| crystal | case | functional | remark | result |
|---|---|---|---|---|
| adsorbate-free Cu(110) | Mo atom (in ClMoO2; bonded to 2 O and Cl, and to 2 Cu of the surface) of the adsorbed product of the step MoO2Cl2 → MoO2Cl* + Cl*, coverage 0.93 per nm² | r2SCAN ΔSCF on r2SCAN+rVV10 geometries | its lab check passed, but had no case like this; not fully relaxed in its magnetic state; its calibration, in a metal, may not carry over; the product may have lower forms; less sure for a transition metal in a compound | Mo 3d5/2 binding energy (referenced to the Fermi level, calibrated to one measured line) 229.03 eV |
| O vacancy close to the GaN(0001)/Al₂SiO₅ interface | 2.4 Å into the amorphous Al2SiO5 from interface 1, the Ga face, (0001), of GaN against Al2SiO5, total charge +1, reaction: among the atoms of Si-H-Si, a step that breaks O-Al, O-Si, O-Al and Si-H and forms O-H, Al-O and Si-Si | HISS | one path at one site in one model; the products have a lower arrangement; not checked against measurements | energy of the final state relative to the initial state 1.09 eV |
| amorphous 2:3:1 indium-gallium-zinc oxide | O atom (bonded to 1 In, 2 Ga and 1 Zn at 1.89 to 2.18 Å), defect-free, quenched sample 7 | HSE06 on r2SCAN geometries | such values missed their lab check; a learned potential made the glass; the sign means little, as η is near 1 | ¹⁷O NMR quadrupolar coupling parameter C_Q 2.19 MHz |
| polar Pca2₁ ZrO₂ containing Ba on 6.25% of cation sites together with compensating O-site vacancies on 3.12% of O sites | clamped to the polar phase's (001) plane at -2% biaxial strain, in its own lowest orientation, one quasi-random Zr30Ba2O62 cell | r2SCAN | not checked against measurements | total energy difference with respect to the Pca2_1 ferroelectric film -21.0 meV per formula unit |
| bare Al(111) | C atom (in C12H10Co2O6; bonded to O and Co; one of 4 alike) of reacted dicobalt hexacarbonyl tert-butylacetylene (rearranged), coverage 0.91 per nm² | r2SCAN+rVV10 | other products may be lower | length of the C–O bond 1.15 Å; length of the C–Co bond 1.77 Å; height along the surface normal, measured from the adsorbate-free slab's topmost heavy atom 3.8 Å |
| amorphous In-Ga-O with In:Ga = 1:5 | Ga atom (bonded to 5 O; 3.45 Å from the defect) at an O vacancy holding one H (charge -1; as H on metal; the missing O was bonded to 1 In and 2 Ga; nearest metals In at 1.8 Å, Ga at 2.0 Å, Ga at 2.2 Å, Ga at 3.3 Å and Ga at 3.5 Å) | r2SCAN | such values missed their lab check; a learned potential made the glass; metals trap two of the electrons, and in HSE06 such forms are almost never as stable as charge +1 | nuclear quadrupole coupling constant C_Q of ⁷¹Ga 15.8 MHz; asymmetry parameter of the nuclear quadrupole interaction 0.51 |
| monoclinic HfO₂ | Bi on the Hf site (Bi_Hf), charge 0, spin 1/2, about C1 symmetry, nucleus: Bi with 7 O at 2.12 to 2.41 Å, part of the defect and with the most spin | HSE06 | this charge is never the stable one; the isotropic part lacks core polarization | smallest-magnitude principal value of the ²⁰⁹Bi hyperfine tensor 30179 MHz; intermediate-magnitude principal value of the ²⁰⁹Bi hyperfine tensor 30201 MHz; ²⁰⁹Bi hyperfine coupling, principal component largest in absolute value 30270 MHz |
| gas-phase dissociation Ru(vtms)(CO)3 → Ru(vtms)(CO)2 + CO | vtms: vinyltrimethylsilane | B2GP-PLYP-D3(BJ)//ωB97X-D3(BJ) | not checked against measurements | BDE at 0 K 1.39 eV |
| I2* dissociation into 2 I* on the Al/Ni-terminated NiAl(110) surface | - | harmonic transition-state theory on r2SCAN+rVV10//rev-vdW-DF2 | the same calculation in rev-vdW-DF2 missed its lab check on barriers; no saddle, as the path falls straight to the products; a reactant or product has no intact minimum | common logarithm of the rate constant of the back reaction in s⁻¹ per site, at 300 °C and unit coverages -7.0 |
| Al₃O₃N with an amorphous structure | reaction Al-N + H2 → Al-H + H-N of one molecule with one Al-N bond, at one 2.04 Å bond picked for a low transition state, with the attacked Al bonded to 1 O and 3 N, and the leaving N to 4 Al at angles of 107°, 110° and 112° to the bond | transition-state theory on r2SCAN+rVV10 | not checked against measurements; a learned potential made the glass; other bonds change too; may be several orders of magnitude too high; the search is unsure in glasses with a metal; no tunnelling or back reaction | log10 of the rate constant in s⁻¹ from the pre-reaction complex at 25 °C 2.8; log10 of the rate in s⁻¹, normalized per bond, at the equilibrium gas loading for 1 bar and 25 °C -16.3 |
| perovskite SrHfO3 with 1 In for Hf and 1 Nb for Hf in 8 formula units | lowest arrangement found, stress-free, space group P-1, pseudocubic axes a ≤ b ≤ c | PBEsol | the same calculation in r2SCAN+rVV10 missed its lab check | soft-mode frequency along the a axis 126 cm^-1; soft-mode frequency (E ∥ b) 90 cm^-1; frequency of the soft mode polarized along c 135 cm^-1; relative contribution of the soft mode to the lattice dielectric constant along a 0.15; relative contribution of the soft mode to the lattice dielectric constant along b 0.11; fraction of the c-axis ionic permittivity due to the soft mode 0.11 |
| the reaction SiH2I2* → SiHI2* + H* on Si-terminated MnP-type RhSi(011) (axes b < a < c) precovered with 10.1 F per nm² | 1.58 nm² cell | harmonic transition-state theory on r2SCAN+rVV10//rev-vdW-DF2 | the same calculation in rev-vdW-DF2 missed its lab check on clean surfaces' barriers; the surface itself rearranges; the layer rearranges into a lower form than its reference; the layer has a lower arrangement that the search missed; the barrier may be too high, as the path starts above the reactants' lowest state; counts from the reactant's rearranged layer; the top may be too high, as its layer is in a higher form than the reactant's; may include a further rebuilding of the surface | log10(k_f/s⁻¹) at 200 °C -12.9; log10(k_f/s⁻¹) at 300 °C -8.5; log10(k_f/s⁻¹) at 400 °C -5.4 |
| transition state of the gas-phase protolysis Ru(Me-amd)2(CO)2 + HCOOH → Ru(Me-amd)(HCOO)(CO)2 + HMe-amd | singlet path; HMe-amd: N,N'-dimethylacetamidine, Me-amd: N,N'-dimethylacetamidinate | ωB97X-D3(BJ) | - | distance between the H and N atoms of the bond being made 1.09 Å; BO_Mayer(H–N) of the forming bond 0.72 |
| zircon (ZrSiO₄) | vacancy-F pair (V_Zr–F_O), charge 0, spin 1/2, about C1 symmetry, nucleus: O with 1 Si at 1.63 Å and 2 Zr at 2.13 to 2.29 Å, 2.84 Å from the atom with the most spin | HSE06 | this charge is never the stable one; the sign means little, as η is near 1 | electric quadrupole interaction constant eQV_zz/h of O-17 2.95 MHz; nuclear quadrupole coupling asymmetry η 0.90 |
| adsorbate-free Co(0001) | C atom (bonded to H, C and N; one of 2 alike) of intact adsorbed 1,3-dimethylimidazol-2-ylidene, coverage 1.19 per nm² | PBEsol ΔSCF on r2SCAN+rVV10 geometries | its lab check passed, but had no case like this; the hole is probably overscreened in this small cell; a charge-transfer final state, so the main line may lie higher | C 1s binding energy (referenced to the Fermi level, calibrated to one measured line) 285.90 eV |
| halite-structure MgO with 1 Ge at Mg sites plus 1 Mg vacancy, 16 formula units per cell | lowest arrangement found, stress-free, space group I4/mmm | PBEsol | not checked against measurements | min. optical phonon freq. at Γ (31 atoms/cell, no NAC) 188 cm^-1; highest optical phonon frequency at q = 0 (31-atom cell, no non-analytical correction) 623 cm^-1 |